## Rb4CdAs2 in R-3m
hybrid DFT (HSE06) results
bulk modulus: 14 GPa

## titanium molybdenum tantalum oxide TiMoTaO$_6$ in P$\bar{3}$1c
DFT (PBEsol) results
calculated band gap: 0.00 eV

## magnesium ruthenium cobalt carbide MgRu$_2$CoC in P4/mmm
PBEsol+DMFT results
largest lasting moment of a d shell in the paramagnet: 0.510 μB
largest instantaneous moment of a d shell: 1.508 μB
mass enhancement of the quasiparticles: 1.556

## intermetallic Nb$_5$Cr in P4/mmm
DFT (r2SCAN) results
density: 8.476 g/cm³
mean distance to the nearest neighbour: 2.767 Å
lattice constant a: 3.211 Å
lattice constant c: 9.818 Å
mean distance from the Cr site to its 8 nearest neighbours: 2.717 Å

## AgCoTiO4 in Pnma
DFT (r2SCAN) results
largest spin moment on one atom: 3.010 μB

## indium aluminum antimonide InAl$_5$Sb$_6$ in Pm, under biaxial strain of +1% in the (001) plane
DFT-LDA results
hole mass (harmonic mean over directions): 0.158 m_e

## PtNaO$_6$I in P312
DFT (PBEsol) results
mean electron mass: 0.94 m_e

## cesium lanthanum yttrium oxide Cs$_2$LaYO$_4$ in P2/m
DFT (PBEsol) results
energy of formation: -2.70 eV/atom

## molybdenum niobium tin sulfide Mo$_2$NbSnS$_8$ in Amm2, -1.6% [001] uniaxial strain
r²SCAN+D3(BJ) results
calculated band gap: 0.00 eV

## C$_{10}$H$_5$F$_5$Fe in P2$_1$/m, external pressure of 1 GPa
rVV10 results
calculated band gap: 2.61 eV

## intermetallic Ru$_3$PtNi$_2$ in Pmma, lattice parameters set to Fe$_3$PtNi$_2$ values
TM results
density of states within about 0.4 eV of the Fermi level: 1.251 states/eV per atom

## V12PbAs3 in Fm-3
PET-MAD-S 1.6 (machine-learned potential) results
volume: 13.6 Å³/atom

## MgB$_2$GeN$_4$ in I$\bar{4}$2m
DFT (PBEsol) results
elastic constant C33: 469.1 GPa
elastic constant C44: 164.8 GPa
Poisson's ratio (Hill average): 0.259
longitudinal speed of sound in a polycrystal: 10.13 km/s
transverse speed of sound in a polycrystal: 5.781 km/s
elastic Debye temperature: 937.9 K

## Sc2Y2GaN5 in R-3m
DFT (PBEsol) results
calculated band gap: 0.28 eV

## lithium chromium selenide LiCrSe$_2$ in R$\bar{3}$m
WC results
energy of formation: -0.82 eV/atom

## monoclinic Pb3STeSe in #12
hybrid DFT (HSE06) results
calculated smallest direct gap: 0.876 eV